Task: estimate the optB88-vdW on rev-vdW-DF2 geometries result for an ordered monolayer of the alcohol C18H38O (R-OH → RO* + H*, R = octadecyl, H* on a surface anion) on bare Cu2O(111) (3.23 molecules per nm², 1 per cell) (remark: this kind of calculation missed its lab check; such changes were mostly too negative; a non-stoichiometric surface may be more stable; protons moved, so the layer isn't quite the equation's product; includes a rearrangement of the surface).
Answer: change in work function on coating (the step in the vacuum level, with no band bending) -1.92 eV

Task: estimate the r²SCAN+rVV10 on rev-vdW-DF2 geometries result for an ordered monolayer of the thiol C11H24OS (R-SH → RS* + H*, R = 11-hydroxyundecyl, H* on a surface anion) on bare anatase TiO2(101) (5.17 molecules per nm², 2 per cell) (remark: this kind of calculation missed its lab check; such changes were mostly too negative; protons moved, so the layer isn't quite the equation's product).
Answer: change in work function on coating (the step in the vacuum level, with no band bending) -0.43 eV

Task: estimate the rev-vdW-DF2 result for an ordered monolayer of the aminosilane C15H35NOSi (O-H* + R-SiMe2(NMe2) → O-SiMe2R* + HNMe2, R = 11-hydroxyundecyl) on α-quartz SiO2(0001) with 9.7 geminal silanols per nm² (1.95 molecules per nm², 2 per cell) (remark: this kind of calculation missed its lab check; such changes were mostly too negative).
Answer: change in work function on coating (the step in the vacuum level, with no band bending) -0.69 eV

Q: What does BEEF-vdW on rev-vdW-DF2 geometries give for an ordered monolayer of the carboxylic acid C12H24O2 (R-COOH → RCOO* + H*, R = undecyl, H* on a surface anion) on bare α-Al$_2$O$_3$(0001) slab (3.41 molecules per nm², 2 per cell) (remark: this kind of calculation missed its lab check; such changes were mostly too negative)?
A: The change in work function on coating (the step in the vacuum level, with no band bending) is -0.84 eV.

Q: What does rev-vdW-DF2 give for an ordered monolayer of the carboxylic acid C3H6O2 (R-COOH → RCOO* + ½ H2, R = ethyl) on unmodified tungsten (110) (4.04 molecules per nm², 2 per cell) (remark: this kind of calculation missed its lab check; such changes were mostly too negative)?
A: The change in work function on coating is -1.91 eV.

Q: What does rev-vdW-DF2 give for an ordered monolayer of the thiol C4H10S (R-SH → RS* + ½ H2, R = butyl) on unmodified platinum (111) (4.28 molecules per nm², 2 per cell) (remark: this kind of calculation missed its lab check; such changes were mostly too negative)?
A: The change in work function on coating is -2.24 eV.

Task: estimate the r²SCAN+rVV10 on rev-vdW-DF2 geometries result for an ordered monolayer of the thiol C4H10S (R-SH → RS* + ½ H2, R = butyl) on unmodified gold (111) (3.92 molecules per nm², 2 per cell) (remark: this kind of calculation missed its lab check; without the metal adatoms that real thiolates bind; such changes were mostly too negative; without the herringbone reconstruction).
Answer: change in work function on coating -1.25 eV

Task: estimate the optB88-vdW on rev-vdW-DF2 geometries result for an ordered monolayer of the phosphonic acid C8H19O3P (R-PO(OH)2 → RPO3* + H2, R = octyl) on unmodified copper (111) (5.21 molecules per nm², 2 per cell) (remark: this kind of calculation missed its lab check; such changes were mostly too negative; noisy by about 0.05 eV; includes a rearrangement of the surface).
Answer: change in work function on coating -0.50 eV

Q: What does BEEF-vdW on rev-vdW-DF2 geometries give for an ordered monolayer of the alkyne C14H26 (R-C≡CH → RCC* + ½ H2, R = dodecyl) on adsorbate-free TiN(100) (4.48 molecules per nm², 2 per cell) (remark: this kind of calculation missed its lab check; such changes were mostly too negative)?
A: The change in work function on coating is 0.80 eV.

Task: estimate the r²SCAN+rVV10 on rev-vdW-DF2 geometries result for an ordered monolayer of the thiol C4H10S (R-SH → RS* + ½ H2, R = butyl) on unmodified molybdenum (110) (4.09 molecules per nm², 2 per cell) (remark: this kind of calculation missed its lab check; such changes were mostly too negative).
Answer: change in work function on coating -2.01 eV

Q: What does BEEF-vdW on rev-vdW-DF2 geometries give for an ordered monolayer of the carboxylic acid C5H10O2 (R-COOH → RCOO* + ½ H2, R = butyl) on unmodified cobalt (0001) (4.76 molecules per nm², 1 per cell) (remark: this kind of calculation missed its lab check; such changes were mostly too negative)?
A: The change in work function on coating is -1.41 eV.

Task: estimate the BEEF-vdW on rev-vdW-DF2 geometries result for an ordered monolayer of the alkyne C20H38 (R-C≡CH → RCC* + ½ H2, R = octadecyl) on bare Ru(0001) (3.97 molecules per nm², 1 per cell) (remark: this kind of calculation missed its lab check; such changes were mostly too negative).
Answer: change in work function on coating -1.12 eV